Simulation summary

formula  symmetry  system  theory  remark  result
trigonal YScAlN3  P3m1  +0.8% strain applied along the [1-100] axis  DFT-PBEsol  -  energy relative to the unstrained cell 0.587 meV/atom; uniaxial stress, positive in tension 2.212 GPa
orthorhombic PtNiGeSi  Pmc21  -  AM05  -  volume 13.9 Å³ per atom
tetragonal Ba2MgSe2Cl2  I4/mmm  -  hybrid DFT (HSE06)  -  computed smallest direct gap 3.425 eV
BaIrPdO6  P312  -  MACE-MPA-0 (machine-learned potential)  -  volume 15.8 Å³ per atom
orthorhombic ordered Cs0.5K0.5Na0.5Li0.5Te  Pmm2  -  vdW-DF2  -  energy of mixing from CsKNa2Te2 and CsKLi2Te2 in the P4mm structure 16.41 meV/atom
trigonal InSbCl6  P312  -  PET-MAD-S 1.6+D3(BJ) (machine-learned potential)  without LO-TO splitting  top optical phonon 265 cm⁻¹
Ga2AlAsP4  Amm2  -  SCAN  -  density of states within about 0.2 eV of the Fermi level 0.185 states/eV per atom
cubic Rb2NaBaF6  Fm-3m  -  mBEEF  doubtful: the average over energy may be far from the value at the Fermi level itself, and can even change the other way  density of states within about 0.2 eV of the Fermi level 1.375 states/eV per atom
monoclinic BaSn2O3  C2/c  -  DD-RSH-CAM  -  computed smallest direct gap 2.675 eV
rhombohedral ordered Sn0.375Si0.625  R3m  8 GPa  HSEsol  -  computed smallest direct gap 0.791 eV
cubic MgPtAgIn  F-43m  using the MgPtCuIn cell parameters  DFT-PBEsol  doubtful: two programs disagree under PBEsol  electron-phonon coupling constant λ 0.314
trigonal Ge3C  P-3m1  using the Si3C cell parameters  DFT-PBEsol  -  density of states within about 0.2 eV of the Fermi level 0.208 states/eV per atom